a disilver selenide(010) slab (Cmcm) (film thickness 15.5 Å) was studied in PBEsol, where its ionisation energy equals 5.14 eV.
The (010) surface of Cd2HgS2Se (Cm) (8.3 Å film) was studied in LDA, where its ionisation energy equals 5.89 eV.
A sheet of Bi3SbSe3Te3 (Pm) (2 layers) was studied in r2SCAN+D3(BJ) (remark: doubtful), where its ionisation energy equals 5.70 eV.
a sodium bismuth tetrafluoride(11-20) slab (R-3m) (film thickness 4.1 Å) was studied in PBEsol+D3(BJ), where its ionisation energy equals 6.72 eV.